Relaxed structures from a DFT study of the aqueous cleavage of the Ge-Si bond of Ge(SiH3)(OH)F-SiH3 (a cluster model of SiGe) by HF; 3 further explicit waters

They can include metastable forms and fragments. Learned potentials proposed many of the starting structures.

The reactants' complex (2 F, 1 Ge, 14 H, 4 O and 2 Si atoms, singlet), relaxed in B3LYP-D4 in a continuum of water:
23
pbc="F F F"
O 0.396 1.041 -0.538
Ge -0.903 0.759 0.685
F -0.824 -1.063 0.933
Si -3.09 1.043 -0.285
Si -0.039 1.638 2.749
F 2.077 -1.544 -2.659
O -0.119 0.092 -3.024
O 1.609 -2.257 1.46
O 2.532 -0.625 -0.502
H 0.135 0.761 -1.457
H -4.1 0.599 0.704
H -3.15 0.209 -1.51
H -3.276 2.475 -0.615
H -0.922 1.201 3.855
H 1.33 1.096 2.923
H -0.01 3.118 2.659
H 2.299 -1.17 -1.702
H 0.602 -0.573 -3.019
H -0.94 -0.425 -3.03
H 1.587 -3.202 1.248
H 0.686 -1.949 1.347
H 2.3 -1.287 0.202
H 1.818 0.063 -0.424

The products' complex (2 F, 1 Ge, 14 H, 4 O and 2 Si atoms, singlet), relaxed in B3LYP-D4 in a continuum of water:
23
pbc="F F F"
O -1.71 0.478 -0.792
Ge -0.525 0.461 -2.104
F -1.367 1.379 -3.371
Si 0.497 -1.562 -2.9
Si 2.322 0.379 0.977
F 0.669 1.698 -1.637
O -1.128 -0.133 2.997
O -1.336 2.127 1.433
O -1.585 -1.657 0.781
H -0.482 2.58 1.359
H 0.524 -2.48 -1.742
H -0.365 -2.051 -3.996
H 1.849 -1.182 -3.361
H 3.384 0.647 -0.023
H 1.692 1.654 1.396
H 2.921 -0.285 2.162
H -1.143 0.733 2.519
H -1.357 -1.202 1.632
H -0.247 -0.191 3.397
H -0.793 -2.164 0.543
H -1.441 1.649 0.579
H 1.3 -0.52 0.388
H -1.68 -0.361 -0.237

An intermediate (2 F, 1 Ge, 14 H, 4 O and 2 Si atoms, singlet), relaxed in B3LYP-D4 in a continuum of water:
23
pbc="F F F"
O 1.15 0.966 -0.361
Ge 0.298 -1.387 -0.223
F -0.404 -3.067 0.09
Si -0.843 -0.738 -2.231
Si 2.636 -1.74 0.188
F 0.625 0.91 2.837
O -2.607 1.147 0.913
O -0.518 -0.647 1.279
O -0.744 2.874 -0.101
H 1.645 1.175 -1.167
H -1.623 -1.889 -2.75
H -1.746 0.395 -1.923
H 0.177 -0.328 -3.226
H 3.414 -1.109 -0.904
H 2.916 -3.197 0.233
H 2.973 -1.116 1.489
H -3.195 0.832 0.209
H -0.527 3.525 0.584
H -1.937 0.434 1.023
H -0.877 -1.363 1.831
H 0.196 0.292 2.199
H 0.477 1.694 -0.265
H -1.485 2.336 0.276

An intermediate (2 F, 1 Ge, 14 H, 4 O and 2 Si atoms, singlet), relaxed in B3LYP-D4 in a continuum of water:
23
pbc="F F F"
O 0.192 -0.508 -1.238
Ge -0.468 1.03 -1.822
F -0.065 1.027 -3.552
Si -2.729 1.659 -1.325
Si -1.895 -1.813 0.775
F 0.725 2.264 -1.302
O 1.418 -1.57 2.418
O 2.886 1.838 0.415
O 2.333 -0.658 0.192
H -0.518 -0.977 -0.602
H -3 2.896 -2.089
H -2.766 1.871 0.135
H -3.56 0.521 -1.766
H -1.274 -2.111 2.143
H -2.526 -3.175 0.545
H -3.123 -1.073 1.279
H 2.207 2.177 -0.203
H 0.466 -1.759 2.292
H 1.811 -2.42 2.675
H 2.63 0.314 0.329
H 3.738 2.102 0.032
H 1.998 -1.028 1.089
H 1.516 -0.607 -0.421
